{"compound": "IrMo2VZr2", "space_group": "Cmcm", "method": "r2SCAN", "volume [Å³/atom]": 17.3}
{"compound": "N2Sc2Zr", "space_group": "R-3m", "method": "r2SCAN+SOC", "density of states within about 0.2 eV of the Fermi level [states/eV per atom]": 0.485}
{"compound": "As2CsRu2", "space_group": "I4/mmm", "system": "neutral O interstitial (O(i)), 25-atom cell", "method": "HSE06", "density of states within about 0.4 eV of the Fermi level [states/eV per atom]": 0.463}
{"compound": "GeSb2Te4", "space_group": "Pbam", "system": "free-standing 2D crystal, 2 layers", "method": "rev-vdW-DF2", "ionization potential [eV]": 4.45}